Crystal	Symmetry	System	Functional	Remark	Step-step repulsion strength A (energy per length A/w² at step spacing w) [meV Å]
Ni	Fm-3m	step along [011] on the (100) surface, unreconstructed, one layer high	r²SCAN+rVV10 on rescaled PBEsol geometries	not checked against measurements; fitted to a few narrow terraces	73
rhodium	Fm-3m, cubic	step edge parallel to [010] between (100) terraces, no reconstruction, monolayer-high	r²SCAN+rVV10 on rescaled PBEsol geometries	not checked against measurements; run without spin, though a magnetic state lies lower; not resolved from the numerical error	48
Pt	Fm-3m	step along [010] on the (100) surface, unreconstructed, one layer high	r²SCAN+rVV10 on rescaled PBEsol geometries	not checked against measurements; fitted to a few narrow terraces	571